Calculated properties

Within r²SCAN, neutral Va_Al in PdNi₃Ga₃Al in R3 (32-atom supercell) is found to have a mean outward shift of the defect site's first shell of neighbours of -0.017 Å and a largest shift of a host atom of 0.108 Å.

Neutral Va_O in La₂O in P4/mmm (24-atom supercell) was studied in r²SCAN, where its mean outward shift of the defect site's first shell of neighbours equals 0.115 Å and its largest shift of a host atom equals 0.147 Å.

Neutral Va_F (site 2 of 2) in InRhF₆ in C2/m (32-atom supercell) was studied in r2SCAN+D3(BJ), where its mean outward shift of the defect site's first shell of neighbours equals 0.181 Å and its largest shift of a host atom equals 0.475 Å.

Within HSE, neutral Va_S (next to 3 Hg and 1 Zn) in HgZnSSe in Pm (32-atom supercell) is found to have a mean outward shift of the defect site's first shell of neighbours of -0.288 Å and a largest shift of a host atom of 0.764 Å.